LDA on r²SCAN+rVV10 geometries gives free-standing rs-ZnO(100) (bulk space group Fm-3m, thickness of 8 cation layers) (2×2 surface unit cell, area 36 Å², H₂O adsorbed on both sides, 2 on each) (remark: not checked against measurements) an energy above the bulk hexagonal wurtzite phase (P63mc) plus free H₂O at 0 K of 223.1 meV per cation and a parent bulk energy referenced to wurtzite (P63mc) of 216.6 meV per cation.